Calculated properties

HSE06 on r²SCAN geometries gives an O atom (bonded to 2 In and 1 Zn; 3.69 Å from the defect) at an O vacancy (charge 0; the missing O was bonded to 1 In, 1 Ga and 1 Zn; nearest metals Ga at 1.7 Å, Zn at 1.8 Å, In at 2.4 Å, Zn at 3.2 Å and In at 3.4 Å) in amorphous InGaZnO4 (remark: such values missed their lab check; a learned potential made the glass) a ¹⁷O quadrupolar coupling constant C_Q of 5.49 MHz.